Calculated properties

Pd₂AgCuIn (space group R3m); PET-OMAD-S (machine-learned potential); enthalpy of formation 0.01 eV per atom